the fcc Al(111) / 4 atomic planes of rock-salt TiN(001) / fcc Al(111) junction, listed from the bottom up, matched at 12:10:12 surface cells, strained by up to 3.7%, close-packed rows parallel, the two leads aligned | r²SCAN (remark: an idealized interface) | net charge per unit area of the bottom Al from Bader analysis 4.5 e/nm² | Bader charge transfer per unit area, TiN (positive when the TiN donates electrons) -9.0 e/nm² | net charge per unit area of the top Al from Bader analysis 4.5 e/nm²
interface between fcc Al(111) and WSi₂(110) (space group C11b), listed from the bottom up, matched at 7:3 surface cells, strained by up to 2.6%, each crystal's close-packed rows turned from the last one's by 19° | r²SCAN (remark: an idealized interface) | net charge per unit area of the bottom Al from Bader analysis 7.1 e/nm² | net Bader charge per unit area of the upper WSi₂ -7.1 e/nm²